Calculated properties

rhombohedral BaCr2Fe2O7 [R32, rhombohedral]
functional: PBE+U
magnetic moment per atom: 0.0 μB/atom

cubic SnV3Ge4 [P-43m, cubic], fixed SnSi3Ge4 cell
functional: PBE+rVV10L
magnetic moment per atom: 0.4 μB/atom

hexagonal AgRu3Si2 [P6/mmm, hexagonal]
functional: DFT-PBEsol
magnetic moment per atom: 0.3 μB/atom

monoclinic RbKCoF5 [C2/m, monoclinic]
functional: DFT-r2SCAN
magnetic moment per atom: 0.0 μB/atom

hexagonal RhCo [P-6m2, hexagonal], +2% biaxial strain in (0001), no Poisson relaxation
functional: DFT (LDA)
magnetic moment per atom: 1.0 μB/atom

monoclinic MnVO2S2 [Pm, monoclinic], 12 GPa
functional: DFT-PBE
magnetic moment per atom: 0.4 μB/atom

cubic cobalt metal [Fm-3m, cubic], antiferromagnetic order between adjacent (001) planes
functional: DFT-PBEsol
magnetic moment per atom: 0.0 μB/atom
experiment: Co (fcc, Fm-3m): saturation moment per atom 1.7 μB (bulk phase value)

tetragonal FeCo7 [P4/mmm, tetragonal], sheared by +3.38% between the [110] and [001] axes
functional: DFT-PBE
magnetic moment per atom: 1.7 μB/atom

tetragonal MgMnGe [P4/nmm, tetragonal], -2.25% [001] uniaxial strain, lateral dimensions fixed
functional: DFT-PBE
magnetic moment per atom: 0.7 μB/atom

VSnS2Se2 [P3m1], +0.8% biaxial strain in the (0001) plane
functional: rev-vdW-DF2
magnetic moment per atom: 0.2 μB/atom

tetragonal CaMnBi2 [P4/nmm, tetragonal]
functional: DFT-r2SCAN
remark: not the ground state
magnetic moment per atom: 1.1 μB/atom

K4CrPtF12 [R-3m], +0.5% biaxial strain in the (0001) plane
functional: DFT-r2SCAN
magnetic moment per atom: 0.1 μB/atom